First-principles data

| compound | symmetry | method | 300 K resistivity of 8-nm-wide square nanowires calculated with the r²SCAN functional [μΩ·cm] |
|---|---|---|---|
| CaYMgSi2 | Pnma | r2SCAN | 63.0 |
| DyMg2Ir3 | P-3m1 | r2SCAN | 20.0 |
| FeBe4Al | F-43m | r2SCAN | 33.2 |
| half-Heusler MgPtSb | F-43m | r2SCAN | 23.2 |
| ScTiNbB6 | R3m | r2SCAN | 41.5 |
| Li2PtAg2 | R-3m | r2SCAN | 7.2 |
| LaCu9Zn4 | I4/mcm | r2SCAN | 35.2 |
| LuScIr2 | Fm-3m | r2SCAN | 20.5 |
| HfNbB4 | P6/mmm | r2SCAN | 16.9 |
| Ca3Al2Ge2 | Immm | r2SCAN | 51.4 |
| TiV2B4 | Immm | r2SCAN | 29.8 |
| K8LiTe | P3m1 | r2SCAN | 21.1 |